Ga2AlP3 (#156) was studied in DFT (LDA), where its lattice parameter a equals 3.827 Å, its c lattice constant equals 9.372 Å, its mass per unit volume equals 3.622 g/cm³, its average nearest-neighbor distance ⟨dNN⟩ equals 2.340 Å and its shortest interatomic distance d_min equals 2.335 Å.
Within DFT (PBE), an In-on-Al substitution (next to 1 N) in GaAl3N3P (#156) (substitution level 1/12) is found to have a lattice parameter a of 3.321 Å, a c lattice constant of 11.12 Å, an average distance from the dopant site to its nearest neighbor of 2.172 Å and a ΔV_atom/V_atom of 1.745 %.
Pd substituting for Ir in LaIrSi3 (I4mm) (1 in 5) was studied in DFT (r2SCAN), where its lattice parameter a equals 4.302 Å, its c lattice constant equals 9.826 Å, its doped-site bond distance d_avg, averaged over the 5 nearest neighbours equals 2.446 Å and its ΔV_atom/V_atom equals 0.265 %.
Measurements on GaS (P63/mmc) find a = 3.586 Å (GaS type). beta-GaS was studied in PBE+D3(BJ), where its lattice parameter a equals 3.607 Å and its c lattice constant equals 15.48 Å.